## C10H10Br2HgN6O2 in P-1
HSE06 results
theoretical minimum direct band gap: 3.16 eV
theoretical band gap with SOC: 3.12 eV
theoretical direct gap E$_g$,dir with spin-orbit coupling included: 3.12 eV